Computed values

Compound & Case & Functional & Lowest Wiberg bond order from Cu to the ligand's carboxyl O & Highest Wiberg bond order from Cu to the ligand's carboxyl O & Lowest Wiberg bond order from Cu to water & Highest Wiberg bond order from Cu to water \\
\hline
aqueous [Cu(C2HO4)(H2O)2] & roughly seesaw, singlet, ligand bound by 2 carboxyl O, protonated at carboxyl O; ligand, in any protonation state: oxalate & ωB97M-V/SMD//B3LYP-D4 with no outer waters & 0.04 & 0.18 & 0.07 & 0.16 \\